Simulation summary

At the r2SCAN level, Cd substituting for In in InGa3 (P4mm) (1 in 8) (remark: doubtful: it relaxed to a cell whose proportions differ from the given one's by over 8%) shows a density of states within about 0.4 eV of the Fermi level of 0.396 states/eV per atom.

At the LDA level, the (010) surface of RbAu2PSe4 (I222) (12.0 Å film) shows an electron affinity of 3.9 eV.

At the PET-OMat-S (machine-learned potential) level, CdRb3KP2 (No. 160) shows a transverse speed of sound in a polycrystal of 1.475 km/s and an elastic Debye temperature of 143.2 K.

According to optB86b-vdW, a neutral Si-site vacancy (site 3 of 6) in SiSn (No. 25) (24-atom simulation cell, Si-rich chemical potentials) (remark: doubtful: it includes the strain energy of another functional's geometry) has a formation energy of 0.3 eV.